Crystal  System  Theory  Remark  Common logarithm of the jump frequency in s⁻¹, lowest-barrier step from H on a metal to a hydroxyl group, charge +1, 100 °C  Common logarithm of the jump frequency in s⁻¹, lowest-barrier step from H on a metal to a hydroxyl group, charge +1, 250 °C  Common logarithm of the jump frequency in s⁻¹, lowest-barrier step from H on a metal to a hydroxyl group, charge +1, 400 °C
hydrogen substituting for oxygen (H_O) in amorphous InGaZnO4 generated with a cooling rate of 270 K/ps  mean value over the sites  HSE06 (relaxed in HSE06) + transition-state theory with r2SCAN prefactors  a learned potential made the glass; not checked against measurements; in r2SCAN it would probably ionise first at some sites  -3.3  1.4  4.1